Simulation summary

When trigonal Mg$_{3}$Se$_{2}$Te (P3m1) is calculated with PBEsol, the hole effective mass (harmonic mean over directions) is 0.465 m0.
When hexagonal AsGaHNa (P6$_{3}$mc) (in the NaGaPH lattice) is calculated with PBEsol, the median energy of optical transitions is 4.198 eV.
When trigonal Pt$_{2}$Si$_{3}$ (P$\bar{3}$m1) is calculated with PET-OMAD-S (machine-learned potential), the enthalpy of formation is -0.38 eV/atom.
We ran PBEsol on triclinic CMoSi$_{2}$TiY$_{2}$ (P1) and found that its enthalpy of formation is -0.68 eV/atom.
When BaSr2Mg3O6 (C2) (+3% shear strain between [100] and [010]) is calculated with vdW-DF2, the electron effective mass m* is 0.40 m0.
When rhombohedral FeI$_{3}$ (R$\bar{3}$) is calculated with rVV10 (remark: doubtful), the average volume per atom is 31.8 Å^3/atom.
When monoclinic Cu$_{2}$Se$_{3}$Si (Cc) (under biaxial strain of +1.5% in the (010) plane) is calculated with PBEsol (remark: doubtful: the gap is so narrow that the bands may be inverted), the electron effective mass m* is 0.06 m0.
We ran LDA on trigonal CoFeGeRu (P3m1) (ordered P3m1 structure with 67% unlike-atom pairs) (remark: doubtful: it includes the strain energy of another functional's geometry) and found that its enthalpy of formation is -0.09 eV/atom.